Computed values

hydroxylated monoclinic HfO₂ (001) facet with 7.6 μ-OH groups per nm², surface Hf atom (bonded to 6 O, and to O of the adsorbate; 1.1 Å below the adsorbate-free surface's top heavy atom) beside the adsorbed product of the step O-H* + MoO2Cl2 → O-MoO2Cl* + HCl, surface coverage 0.95 nm⁻² by HSE06 ΔSCF on r²SCAN+rVV10 geometries (remark: its lab check passed, but had no case like this; its calibration, in a metal, may not carry over; the product may have lower forms; less sure for a transition metal in a compound) -> Hf 4f7/2 XPS binding energy referred to the vacuum level of the surface before adsorption and calibrated to a single measured peak 21.25 eV
the reaction CH3NH* → CH3* + NH* on Al-terminated Al3Ti(110) by rev-vdW-DF2 (remark: not checked against measurements) -> ΔEr (each adsorbed species calculated separately) -0.40 eV
gas-phase dissociative electron attachment e⁻ + Mo(iPrCp)H2 → MoH2 + iPrCp⁻ by ωB97M-V//ωB97X-D3(BJ) (remark: not checked against measurements) -> thermodynamic energy threshold E_thr at 0 K 1.80 eV
β-Si3N4(10-10) with 4.5 NH2 and 4.5 NH per nm², etch step (*N)3Si(NH2) + H2O(g) → (*N)3Si(OH) + NH3(g) (H2O replacing NH2), 1.32 nm² cell by HSE06-D3(BJ)//r²SCAN+rVV10 with a ωB97M-V cluster correction (remark: r2SCAN+rVV10 missed its lab check on barriers) -> activation energy from the adsorbed state 1.32 eV, transition-state energy minus the sum of the isolated reactant energies 0.76 eV, activation energy of the reverse reaction starting from the adsorbed products 1.79 eV
nitrided SiO₂ on Si(110), Si dangling bond (backed by three Si, a centre of the Pb family) near the interface, at a depth of 0.8 Å in the Si from interface 1 by TASK (remark: one site in one model; one charge is only metastable; the same calculation in HSE06 failed its lab check) -> Et − Ev (+1/0), Si -0.22 eV
disilicon dinitride oxide, O primary knock-on atom (PKA), single 20.6 eV recoil event, 200-atom sinoite supercell with a > b > c at 0 K, struck atom 2-fold coordinated by Si, momentum directed away from a bond partner and tilted approx. 3° from that bond, at 29° to the direction of a bonded atom and 99° to the c axis, initial line of flight passing 0.5 Å from the N atom 2.7 Å ahead by RPBE on r²SCAN geometries (remark: not checked against measurements) -> excess energy of the relaxed damaged cell over the undamaged cell 7.99 eV
a-In–Ga–Zn–O with cation ratio In:Ga:Zn = 1:1:4, O atom (bonded to 2 In and 1 Ga; to 3 In and 1 Ga without the defect; 2.18 Å from the defect) at an O vacancy (charge +2; the missing O was bonded to 1 In, 1 Ga and 1 Zn; nearest metals Ga at 1.9 Å, In at 2.1 Å, Zn at 2.3 Å, Zn at 3.2 Å and Zn at 3.3 Å) by r2SCAN (remark: not checked against measurements; a learned potential made the glass; includes a lasting rearrangement of the glass; without the cell's charged background, about 0.2 eV higher per unit of positive charge; with the core hole its sign may differ) -> O 1s binding energy shift in the initial-state approximation, relative to the O mean in the pristine film 0.66 eV, initial-state contribution to the O 1s binding energy shift, referenced to the same atom with no defect present 0.55 eV
gaseous BaO, name: barium monoxide by PBE0-D3(BJ)//ωB97X-D3(BJ) (remark: not checked against measurements) -> ionisation energy (vertical) 6.79 eV, AIE 6.62 eV, VEA 0.41 eV, adiabatic electron affinity 0.44 eV, anion vertical detachment energy 0.45 eV
Cu3P (P63cm) by r2SCAN -> unit-cell edge length a 6.908 Å, unit-cell parameter c 7.128 Å [experimental value: a = 6.95, c = 7.12 Å (hexagonal)]
the reaction SiH3SiHSiH3* → SiH3SiH* + SiH3* on Si-terminated NiSi2(111) by r²SCAN+rVV10//rev-vdW-DF2 (remark: not checked against measurements) -> ΔEr (each adsorbed species calculated separately) -0.39 eV
amorphous In-Zn oxide (In:Zn = 1:3), O atom (neighbours Zn at 1.91 Å (which has 4 O), Zn at 1.91 Å (4 O), Zn at 1.94 Å (4 O), Zn at 2.05 Å (5 O)), defect-free, quenched sample 4, 1 eV broadening, energy scale calibrated to ZnO's measured peak by r²SCAN with half a core hole (remark: such values missed their lab check; a learned potential made the glass) -> O K-edge absorption onset at a cross section of 0.25 Mb 532.67 eV, center of gravity of the O K-edge absorption from 528 to 548 eV 539.12 eV, energy of the 1st of 2 peaks in the oxygen K-edge X-ray absorption spectrum 537.0 eV, absorption peak position E_peak at the O K edge (peak 2 of 2) 542.8 eV
YHg (No. 221), structure optimized with r2SCAN by PBEsol + Boltzmann transport with a constant mean free path (remark: the same calculation in r2SCAN missed its lab check; the mean Hall coefficient's sign depends on the scattering that is assumed) -> ordinary RH (295 K, B → 0) 0.784 ×10⁻¹⁰ m³/C